Calculated properties

We ran r2SCAN on the (100) surface of θ-Al2O3 (C2/m) (5.7 Å film) and found that its IP is 7.3 eV. When GaAlS3 (Cmc2_1, orthorhombic) is calculated with PET-OMat-S+D3(BJ) (machine-learned potential), the G_Hill is 24.87 GPa, the E_VRH is 62.29 GPa and the Hill-averaged Poisson ratio is 0.252. We ran PBEsol on Sr2IrGa2(010) (C2/m, monoclinic) (film thickness 4.3 Å) and found that its average DOS within approximately ±0.2 eV of the Fermi level is 0.757 states/eV per atom. When a neutral strontium self-interstitial in SrPd4Si (Pmma, orthorhombic) (supercell size: 24 atoms) is calculated with r2SCAN, the greatest distance moved by any host atom is 3.319 angstrom.